Calculated properties

GaHg<sub>2</sub>V (space group P4/mmm) by LDA → V/N 17 Å³/atom
ZnMg<sub>2</sub>Ba<sub>3</sub> (space group P4/mmm) by LDA → electronic density of states near the Fermi level (within about 0.2 eV) 0.775 states/eV per atom
FrNa2P (space group Pmmn) by r²SCAN → electron effective mass 0.12 m_0
SnCa<sub>6</sub>O<sub>8</sub> (space group Fm-3m), Bi<sub>Sn</sub> defect, 1 in every 4 substituted by r²SCAN → theoretical widest DOS gap near the Fermi level E<sub>F</sub> 2.017 eV, theoretical highest occupied to lowest unoccupied eigenvalue gap 0.411 eV
Zn<sub>3</sub>La<sub>2</sub>Ca (space group P4/mmm) by TM → electronic density of states near the Fermi level (within about 0.4 eV) 0.839 states/eV per atom
Zr<sub>2</sub>S<sub>3</sub> (space group R-3), Hf<sub>Zr</sub> defect (site 2 of 3), 1 in every 16 substituted by LDA → electronic density of states near the Fermi level (within about 0.4 eV) 0.460 states/eV per atom
SnCd<sub>3</sub>Se<sub>4</sub> (space group P4/mmm), neutral V<sub>Sn</sub> defect, supercell size: 32 atoms by r²SCAN → electronic density of states near the Fermi level (within about 0.4 eV) 0.144 states/eV per atom
Al<sub>3</sub>Cu<sub>2</sub>NiY<sub>3</sub> (space group P31m), neutral Cu<sub>i</sub> defect, supercell size: 27 atoms by PBEsol → electronic density of states near the Fermi level (within about 0.4 eV) 0.635 states/eV per atom
Be2SnSiP4 (space group I-4), (100) surface, 10.5 Å film by r²SCAN → average nearest-neighbor distance 2.207 Å, height difference between the highest and lowest nuclei in the film 9.797 Å, minimum distance between any two atoms 2.105 Å
AlGaSb<sub>2</sub> (space group R3m), neutral V<sub>Al</sub> defect (site 2 of 2), 32-atom supercell, elemental reference states by LDA (remark: doubtful) → formation energy 2.3 eV
Be2SSe (space group I-42d), As substituting for S, 1 in 8 by DD-RSH-CAM (remark: doubtful: differences from other cells or methods may come from unequal k-meshes, smearings or other settings) → theoretical widest DOS gap near the Fermi level E<sub>F</sub> 2.080 eV, net μ<sub>spin</sub> per cell 1 μ_B, highest spin magnetic moment among all atomic sites 0.317 μ_B
Ga<sub>2</sub>In<sub>2</sub>PAs<sub>3</sub> (space group C2), Ge<sub>As</sub> defect (site 1 of 2), 1 in every 12 substituted by HSE06 (remark: doubtful: the k-mesh, or the interpolation on it, may be too coarse) → theoretical widest DOS gap near the Fermi level E<sub>F</sub> 0.879 eV
alpha-Pd<sub>3</sub>Nb, Zn<sub>Nb</sub> defect, 1 in every 9 substituted by HSE06 → electronic density of states near the Fermi level (within about 0.4 eV) 0.343 states/eV per atom
thortveitite-type scandium pyrogermanate (space group C2/m), Sn<sub>Ge</sub> defect, 1 in every 6 substituted by PBEsol → substitution energy 1.0 eV
In<sub>2</sub>AuNi<sub>2</sub> (space group P4/mbm), (101) face, 12.0 Å slab by PBEsol → electronic density of states near the Fermi level (within about 0.2 eV) 0.606 states/eV per atom
Zn<sub>3</sub>Mg<sub>2</sub>S<sub>2</sub>Te<sub>3</sub> (space group Cm), neutral V<sub>Te</sub> defect (site 2 of 3), 30-atom supercell, elemental reference states by PET-OMat-S (machine-learned potential) → formation energy 2.4 eV
Fe<sub>2</sub>YGeP (space group I4mm), neutral V<sub>Y</sub> defect, 25-atom supercell, elemental reference states by r²SCAN → formation energy 4.5 eV
Sc4PdNi2Ag (space group R-3m), neutral Ni vacancy, 32-atom cell by r²SCAN → mean outward NN displacement Δr around the defect 0.020 Å, largest displacement of a host atom 0.064 Å
AlGaBAs<sub>3</sub> (space group Imm2), (010) face, 11.3 Å slab by HSE06 → theoretical minimum direct band gap 1.249 eV
strontium molybdate (space group Cmcm) by HSE06 → theoretical bandgap energy 5.6 eV
PdZrMg (space group P31m), neutral Pd<sub>Mg</sub> defect, supercell size: 27 atoms by r²SCAN → electronic density of states near the Fermi level (within about 0.4 eV) 0.775 states/eV per atom
zircon lutetium orthovanadate by PBEsol+DMFT → largest screened d-shell local moment in the paramagnetic phase 0.032 μ_B, largest instantaneous d-shell magnetic moment 1.476 μ_B
GaZnSc<sub>2</sub> (space group Fm-3m) by r²SCAN → V/N 19 Å³/atom
Hg<sub>2</sub>MgSeTe<sub>2</sub> (space group Cm), (010) face, 4.5 Å slab by PBEsol → E<sub>vac</sub> − E<sub>VBM</sub> 5.4 eV
mercury sulfide (space group Pmn2<sub>1</sub>), Cd<sub>Hg</sub> defect (4-fold site), 1 in every 12 substituted by rev-vdW-DF2 → substitution energy -0.9 eV
LuHCl (space group R-3m), 2D sheet, layer count 2 by r2SCAN+D3(BJ) (remark: doubtful) → work function φ 3.0 eV
Ru<sub>2</sub>NaKO<sub>6</sub> (space group C2/c), Li<sub>Na</sub> defect, 25% Li doping by r2SCAN+D3(BJ) (remark: not the ground state) → net μ<sub>spin</sub> per cell 8 μ_B, highest spin magnetic moment among all atomic sites 0.475 μ_B
NbMnIrAl (space group F-43m) by MS-B86bl → electronic density of states near the Fermi level (within about 0.2 eV) 0.055 states/eV per atom
Y<sub>2</sub>NCl<sub>3</sub> (space group Pbcn), O<sub>Cl</sub> defect (3-fold site), 1 in every 12 substituted by mBEEF (remark: doubtful: it includes the strain energy of another functional's geometry) → substitution energy 0.7 eV
RuLaSbO<sub>6</sub> (space group P312), Bi<sub>Ru</sub> defect, 1 in every 6 substituted by HSE06 → substitution energy 1.8 eV
diamond (carbon), neutral O<sub>i</sub> defect, supercell size: 54 atoms by r²SCAN → largest displacement of a host atom 0.386 Å
SnTaO3 (space group C2), As substituting for O (site 3 of 3), 16.7% As by r²SCAN → lattice parameter a 5.858 Å, unit-cell edge length b 9.254 Å, mean dopant–neighbour distance over the 2 closest atoms 2.669 Å, relative variation of the volume per atom 9.861 %